DFT results

* tetragonal ordered Ga₀.₅Al₀.₅Sb (P4̄m2), nitrogen atom occupying an antimony lattice site, atomically ordered alloy, each species in equilibrium with its pure elemental phase: HSE (remark: not checked against measurements) formation energy with the Fermi level at midgap 1.19 eV, preferred defect charge q with the electron chemical potential at mid-gap 0.00 e, E_form at the VBM (q = 0) 1.19 eV, E_form at the VBM (q = -2) 3.31 eV
* zinc-blende CdTe (F-43m), interstitial Ar, with the pure elements as reservoirs: rev-vdW-DF2 with HSE06 band edges (remark: a lower state may be missing; not checked against measurements) formation energy with the Fermi level at midgap 1.69 eV, preferred defect charge q with the electron chemical potential at mid-gap 0.00 e
* cubic ordered Mg₀.₂₅Zn₀.₇₅Se (P4̄3m), boron atom occupying a magnesium lattice site, atomically ordered alloy, each species in equilibrium with its pure elemental phase: HSE (remark: not checked against measurements) formation energy with the Fermi level at midgap 3.39 eV, preferred defect charge q with the electron chemical potential at mid-gap 1 e, E_form at the VBM (q = +1) 2.07 eV
* YAl3N4 (Cm), Li on Al's site, an ordered alloy, on the 2a site with 4 N neighbours at a mean 1.95 Å, with the pure elements as reservoirs: r2SCAN with HSE06 band edges (remark: not checked against measurements) formation energy with the Fermi level at midgap 3.68 eV, preferred defect charge q with the electron chemical potential at mid-gap -2 e
* zinc-blende InSb, lithium atom occupying an indium lattice site, Δμ_i = 0 for all elements, relative to the elemental phases: HSE (remark: an unsure finite-size correction; not checked against measurements) formation energy with the Fermi level at midgap 0.86 eV, preferred defect charge q with the electron chemical potential at mid-gap -2 e, E_form at the VBM (q = -2) 1.22 eV
* cubic ordered ZnSe₀.₂₅S₀.₇₅ (P4̄3m), boron atom occupying a zinc lattice site, atomically ordered alloy, each species in equilibrium with its pure elemental phase: rev-vdW-DF2 with HSE06 band edges (remark: not checked against measurements) formation energy with the Fermi level at midgap 1.95 eV, preferred defect charge q with the electron chemical potential at mid-gap 1 e
* alpha-Ga₂O₃, manganese in an interstitial position, Δμ_i = 0 for all elements, relative to the elemental phases: rev-vdW-DF2 with HSE06 band edges (remark: a lower state may be missing; an unsure finite-size correction; not checked against measurements) formation energy with the Fermi level at midgap 0.12 eV, preferred defect charge q with the electron chemical potential at mid-gap 3 e
* rhombohedral Bi₂Te₃ (R3̄m), tantalum atom occupying a bismuth lattice site, Δμ_i = 0 for all elements, relative to the elemental phases: r2SCAN+rVV10 with HSE06 band edges (remark: not checked against measurements) formation energy with the Fermi level at midgap 0.51 eV, preferred defect charge q with the electron chemical potential at mid-gap 2 e
* 2H-MoSe₂ (P6₃/mmc), bismuth atom occupying a selenium lattice site, Δμ_i = 0 for all elements, relative to the elemental phases: r2SCAN+rVV10 with HSE06 band edges (remark: not checked against measurements) formation energy with the Fermi level at midgap 1.99 eV, preferred defect charge q with the electron chemical potential at mid-gap -1 e
* ZrSiO4 (I41/amd), Sn on Si's site, with the pure elements as reservoirs: r2SCAN with HSE06 band edges (remark: not converged with the cell's size; not checked against measurements) formation energy with the Fermi level at midgap 6.22 eV, preferred defect charge q with the electron chemical potential at mid-gap 0.00 e
* rhombohedral BaTiO3 (R3m), interstitial Ag, with the pure elements as reservoirs: HSE (remark: a lower state may be missing; not checked against measurements) formation energy with the Fermi level at midgap 5.48 eV, preferred defect charge q with the electron chemical potential at mid-gap 1 e, E_form at the VBM (q = +3) -0.07 eV, E_form at the VBM (q = +2) 1.47 eV, E_form at the VBM (q = +1) 3.40 eV
* cubic La2O3 (Ia-3), H on O's site, with the pure elements as reservoirs: r2SCAN with HSE06 band edges (remark: not checked against measurements) formation energy with the Fermi level at midgap 3.70 eV, preferred defect charge q with the electron chemical potential at mid-gap 1 e